Computed values

compound & symmetry & system & theory & result \\
\hline
GaAlRh$_2$Fe$_2$Ti$_2$ & P-4m2 & - & DFT (LDA) & mean density of states in a window of roughly ±0.2 eV centred on E$_F$ 0.142 states/eV per atom \\
Hf3ZrO8 & Cmmm & - & evGW0@r2SCAN & theoretical lowest direct band-gap energy E$_{dir}$ 5.225 eV \\
full-Heusler GaCo$_2$Zr & - & -1% biaxial strain in the (001) plane & rMS-RPBEl & net magnetic moment μ 0.25 Bohr magnetons per atom \\
Pb$_2$CaCs$_2$Te$_4$ & C2/m & - & SOGGA11-X & theoretical lowest direct band-gap energy E$_{dir}$ 2.726 eV \\
Sc$_5$LuSe$_4$Te$_4$ & P-1 & - & MACE-MPA-0 (machine-learned potential) & atomic volume 26.6 Å^3/atom \\
Pd$_4$Pt$_2$Cu$_2$Fe & Imm2 & - & DFT-PBEsol & net magnetic moment μ 0.49 Bohr magnetons per atom \\
CsH (cesium hydride) & Fm-3m & on the lattice of RbH & WC & polycrystalline shear modulus in the Voigt-Reuss-Hill approximation 9.98 GPa; Hill-averaged Young's modulus 25.31 GPa; second-order elastic constant C$_{11}$ 48.45 GPa; second-order elastic constant C$_{12}$ 3.08 GPa; second-order elastic constant C$_{44}$ 5.33 GPa \\
Rh2MnSe6 & C2/m & - & DFT-PBEsol & mass density 7.403 g/cm³; mean nearest-neighbour (NN) spacing 2.421 Å; a 18.37 Å; b 3.637 Å; c-axis length 4.934 Å; angle between the a and c axes of the conventional cell 90.54 deg \\
AsH4Br & P4/nmm & on the lattice of PH4Br & r2SCAN+D3(BJ) & electron band mass 0.46 m₀ \\
InAu$_2$Fe & Pmmm & +1.5% uniaxial strain along [100] & DFT-PBEsol & net magnetic moment μ 0.00 Bohr magnetons per atom \\
Fe3In4 & C2/m & at 4 GPa & DFT-r2SCAN & net magnetic moment μ 0.00 Bohr magnetons per atom \\
CuBSSe & Cc & at 8 GPa & DFT-HSE06 & electron band mass 0.38 m₀ \\